Calculated properties

Within r2SCAN, with faces that a learned potential relaxed and DFT didn't, Sc2Ir5GeB2 (P4/mbm, #127) is found to have a formation energy of a 5 nm particle, from slabs that a learned potential relaxed and DFT didn't of -0.586 eV per atom.